First-principles data

| Crystal | Symmetry | System | Functional | Paramagnet's gap by DMFT [eV] | Paramagnet's largest lasting local moment along one axis by DMFT [μB] | Largest instantaneous local moment along one axis by DMFT [μB] |
|---|---|---|---|---|---|---|
| tetragonal RuSb2O6 | P42/mnm | double counting: following, bands: r2scan, kelvin: 600 | r²SCAN+DMFT at 600 K, paramagnetic | 0.0 | 0.14 | 0.93 |